Computed values

Formula & Space group & Theory & Result \\
\hline
Na$_{6}$SnAs & P321, trigonal & DFT-r2SCAN & rms electron velocity at the Fermi level 3.85 10⁵ m/s; intermediate-to-minimum plasma frequency ratio 6.6 \\
ThCoSi2 & Cmcm & DFT-r2SCAN & rms electron velocity at the Fermi level 4.84 10⁵ m/s; intermediate-to-minimum plasma frequency ratio 1.8 \\
TaPt3 & Pmmn & DFT-r2SCAN & rms electron velocity at the Fermi level 4.18 10⁵ m/s \\
Sc3SnB & Pm-3m & DFT-r2SCAN & rms electron velocity at the Fermi level 2.59 10⁵ m/s \\
ThFe$_{3}$Ni$_{2}$ & P6/mmm, hexagonal & DFT-r2SCAN & rms electron velocity at the Fermi level 3.07 10⁵ m/s; majority-minus-minority spin difference in the squared Drude plasma frequency Δ(ω_p²) 3.2 eV² \\
YNiGe2 & Immm & DFT-r2SCAN & rms electron velocity at the Fermi level 5.22 10⁵ m/s; maximum-to-minimum plasma frequency ratio 1.60 \\
LiMnSe2 & P-6m2 & DFT-r2SCAN & rms electron velocity at the Fermi level 5.01 10⁵ m/s; majority-minus-minority spin difference in the squared Drude plasma frequency Δ(ω_p²) 8.0 eV² \\
Sc$_{2}$BC$_{2}$ & I4/mmm, tetragonal & DFT-r2SCAN & rms electron velocity at the Fermi level 4.49 10⁵ m/s \\
MgNiGa2 & Cmcm & DFT-r2SCAN & rms electron velocity at the Fermi level 7.82 10⁵ m/s; intermediate-to-minimum plasma frequency ratio 1.4 \\
LiMnS2 & I41/amd & DFT-r2SCAN & rms electron velocity at the Fermi level 7.18 10⁵ m/s; majority-minus-minority spin difference in the squared Drude plasma frequency Δ(ω_p²) 12.6 eV² \\
PaPtP & P6$_{3}$/mmc, hexagonal & DFT-r2SCAN & rms electron velocity at the Fermi level 1.97 10⁵ m/s \\
antiperovskite Mn$_{3}$CuN & Pm$\bar{3}$m, cubic & DFT-r2SCAN & rms electron velocity at the Fermi level 4.06 10⁵ m/s; majority-minus-minority spin difference in the squared Drude plasma frequency Δ(ω_p²) 4.8 eV² \\
YPd$_{2}$Si & Pnma, orthorhombic & DFT-r2SCAN & rms electron velocity at the Fermi level 3.35 10⁵ m/s \\
ScFeZnGa4 & P4/mmm & DFT-r2SCAN & rms electron velocity at the Fermi level 3.78 10⁵ m/s \\
TiTaSe$_{4}$ & P2/m, monoclinic & DFT-r2SCAN & rms electron velocity at the Fermi level 5.33 10⁵ m/s; difference between the maximum and minimum plasma frequencies (r2SCAN) 3.18 eV \\
KWO$_{3}$ & Pm$\bar{3}$m, cubic & DFT-r2SCAN & rms electron velocity at the Fermi level 8.18 10⁵ m/s \\
RhSn$_{2}$ & I4/mcm, tetragonal & DFT-r2SCAN & rms electron velocity at the Fermi level 7.17 10⁵ m/s \\
CaZrO$_{2}$ & R$\bar{3}$m, rhombohedral & DFT-r2SCAN & rms electron velocity at the Fermi level 6.77 10⁵ m/s \\
La$_{2}$Zn$_{2}$I & R$\bar{3}$m, rhombohedral & DFT-r2SCAN & rms electron velocity at the Fermi level 1.99 10⁵ m/s; intermediate-to-minimum plasma frequency ratio 2.3 \\
ThIr2Si2 & P4/nmm & DFT-r2SCAN & rms electron velocity at the Fermi level 3.89 10⁵ m/s; intermediate-to-minimum plasma frequency ratio 2.4 \\
Y$_{2}$Ru & Pnma, orthorhombic & DFT-r2SCAN & rms electron velocity at the Fermi level 2.68 10⁵ m/s \\
Sr$_{5}$LaAlSi$_{5}$ & Amm2, orthorhombic & DFT-r2SCAN & rms electron velocity at the Fermi level 3.25 10⁵ m/s \\
SrNi$_{2}$Si$_{2}$ & I4/mmm, tetragonal & DFT-r2SCAN & rms electron velocity at the Fermi level 5.64 10⁵ m/s \\
CsRh$_{2}$Cd$_{4}$ & P4/mmm, tetragonal & DFT-r2SCAN & rms electron velocity at the Fermi level 5.22 10⁵ m/s; intermediate-to-minimum plasma frequency ratio 1.7 \\
Zr$_{6}$NiBi$_{2}$ & P$\bar{6}$2m, hexagonal & DFT-r2SCAN & rms electron velocity at the Fermi level 3.27 10⁵ m/s; maximum-to-minimum plasma frequency ratio 2.83 \\
Cs$_{3}$Rh$_{6}$Bi$_{2}$As$_{4}$ & I4mm, tetragonal & DFT-r2SCAN & rms electron velocity at the Fermi level 5.53 10⁵ m/s; intermediate-to-minimum plasma frequency ratio 3.6 \\
WCoP & Pnma & DFT-r2SCAN & rms electron velocity at the Fermi level 2.95 10⁵ m/s \\
TaVAl$_{6}$ & P4/mmm, tetragonal & DFT-r2SCAN & rms electron velocity at the Fermi level 2.67 10⁵ m/s \\
InMo$_{6}$Se$_{8}$ Chevrel phase & - & DFT-r2SCAN & rms electron velocity at the Fermi level 1.50 10⁵ m/s; maximum-to-minimum plasma frequency ratio 1.10 \\
ZrPdSb & Pnma & DFT-r2SCAN & rms electron velocity at the Fermi level 3.42 10⁵ m/s; maximum-to-minimum plasma frequency ratio 1.44 \\
Sc$_{6}$ReTe$_{2}$ & P$\bar{6}$2m, hexagonal & DFT-r2SCAN & rms electron velocity at the Fermi level 1.84 10⁵ m/s; maximum-to-minimum plasma frequency ratio 1.16 \\
Ba$_{3}$Sr$_{2}$Ge$_{3}$ & I$\bar{4}$2m, tetragonal & DFT-r2SCAN & rms electron velocity at the Fermi level 3.77 10⁵ m/s \\